Simulation summary

[r2SCAN+U] Be₂MnO₄ [Cmmm]: formation energy = -2.43 eV per atom
[r2SCAN+rVV10] Mn₂Rh₃Ge [P-3m1]: formation energy = -0.58 eV per atom
[r2SCANh] CuCr₂Se₃Cl [P4₁]: volume = 20.2 Å³ per atom
[LDA against the same mixture] K2BaSiO4 [I4/mcm], compare: mixture: energy in LDA above the mixture of its competing phases = 45 meV per atom
[DFT-PBE] ilmenite-type ZnMnO₃: formation energy = -1.58 eV per atom
[DFT-r2SCAN] Zr₃AlO [Pm-3m]: formation energy = -1.26 eV per atom
[DFT-r2SCAN] Hf₃Ir₂PdAl₃ [P-62m]: formation energy = -0.95 eV per atom
[DFT-r2SCAN] Ho₂S₃ [P6₃22]: formation energy = -2.27 eV per atom